| compound | symmetry | system | functional | remark | result |
|---|---|---|---|---|---|
| tetragonal Fr5HF4 | #87 | - | PBEsol | - | bulk modulus 21 GPa |
| monoclinic Cd2Hg2S3Se | #6 | Cl-for-Se substitution (Cl(Se)), 1 out of 4 | PBEsol | - | substitution energy -0.2 eV |
| trigonal TaW2CN2 | #156 | - | WC | - | density of states within about 0.4 eV of the Fermi level 0.304 states/eV per atom |
| tetragonal BaAgCuSb2 | #129 | (100) face, film thickness 7.1 Å | HSE06 | - | work function 4.1 eV |
| Sr3Ca5 | R-3m | (11-20) surface, 6.0 Å film | r²SCAN | - | surface energy 0.5 J/m2 |
| hexagonal Ca2Mg3Ag | #194 | - | r²SCAN | - | volume 26 Å³/atom |
| monoclinic CaAuBiSe3 | #11 | (100) face, film thickness 15.1 Å | r²SCAN | - | calculated band gap 0.6 eV |
| orthorhombic Hf2ZrN4 | #63 | neutral vacancy on the N sublattice (V(N)) (next to 3 Hf and 2 Zr), cell size N_atoms = 42 | PBEsol | - | calculated gap between filled and empty levels 0.000 eV |
| hexagonal ScInAl | #187 | neutral vacancy on the Al sublattice (V(Al)), cell size N_atoms = 36 | r²SCAN | - | density of states within about 0.4 eV of the Fermi level 0.444 states/eV per atom |
| orthorhombic Pt6Cu5As | #71 | - | SevenNet-0 (machine-learned potential) | - | bulk modulus 182 GPa |
| tetragonal Ag3Sn | #139 | (100) face, film thickness 8.4 Å | PBEsol | - | work function 4.4 eV |
| cubic Sn6SiO8 | #216 | - | LDA | - | calculated widest gap near the Fermi level 1.417 eV; calculated gap between filled and empty levels 1.417 eV |
| monoclinic scandium orthotantalate | #4 | N-for-O substitution (N(O)) (site 4 of 4), with 6.25% nitrogen | PBE0 | doubtful | calculated widest gap near the Fermi level 3.351 eV |
| rhombohedral MgHfAs2 | #160 | - | r²SCAN | - | density of states within about 0.4 eV of the Fermi level 0.200 states/eV per atom |
| tetragonal FrK2NbO4 | #121 | (100) face, film thickness 16.2 Å | PBEsol | doubtful: the cell isn't fully relaxed | surface energy 0.3 J/m2 |
| tetragonal ordered MgIn4.5Ga0.5 | #123 | - | PBEsol | - | density of states within about 0.4 eV of the Fermi level 0.416 states/eV per atom |